DFT results

SCAN gives W2Mo3Si3 (Ibam, #72) a density of states N(E) averaged over approximately EF ± 0.4 eV of 0.552 states/eV per atom. r²SCAN gives Co2P (Pnma, #62) (remark: doubtful) a density of states N(E) averaged over approximately EF ± 0.4 eV of 0.884 states/eV per atom.